First-principles data

1. amorphous InGaZnO4 cooled from the melt at 270 K/ps, Ga atom (bonded to 5 O; 3.47 Å from the defect) at an O vacancy (charge 0; the missing O was bonded to 2 In and 2 Zn; nearest metals Zn at 1.5 Å, Zn at 1.9 Å, In at 1.9 Å, In at 2.4 Å and Ga at 3.5 Å): r2SCAN (remark: such values missed their lab check; a learned potential made the glass) ⁷¹Ga quadrupole coupling constant (C_Q) 22.8 MHz, asymmetry η_Q of the quadrupole coupling tensor 0.86